First-principles data

Q: What does LDA give for MoTe2 (molybdenum(IV) telluride) (Pa-3) (remark: doubtful: it includes the strain energy of another functional's geometry)?
A: The energy relative to the P21/m structure is 404.8 meV/atom.

Task: estimate the SCAN result for MgCuO2 (I41/amd) (remark: doubtful: it includes the strain energy of another functional's geometry).
Answer: energy relative to the P21/m structure -26.18 meV/atom

Q: What does LDA give for MoO3 (molybdic oxide) (Cmcm) (remark: doubtful: it includes the strain energy of another functional's geometry)?
A: The energy relative to the P21/m structure is 20.12 meV/atom.

Q: What does PET-OMAD-S (machine-learned potential) give for NbW (Cmmm)?
A: The energy relative to the P21/m structure is 2.73 meV/atom.

Task: estimate the SCAN result for Mg3ZnO4 (Cmmm) (remark: doubtful: it includes the strain energy of another functional's geometry).
Answer: energy relative to the P21/m structure -1.36 meV/atom

Task: estimate the MACE-MPA-0 (machine-learned potential) result for spinel LiV2O4 (starting from the Fd-3m phase).
Answer: energy relative to the P21/m structure -55.86 meV/atom

Task: estimate the PBE+D4 result for AuAl (R-3m) (remark: doubtful: it includes the strain energy of another functional's geometry).
Answer: energy relative to the P21/m structure 99.92 meV/atom